- 4H-SiC(000-1), with one H on each top C atom, after adsorbing 1.0 O per nm², reaction 1/2 O2(g) → O(surface), 0.98 nm² cell: rev-vdW-DF2//r²SCAN+rVV10 (remark: r2SCAN+rVV10 missed its lab check on metals; a rebuilt layer, which a real surface needn't reach; on the hexagonally stacked one of this polytype's two terraces) average reaction energy from zero to this coverage -1.89 eV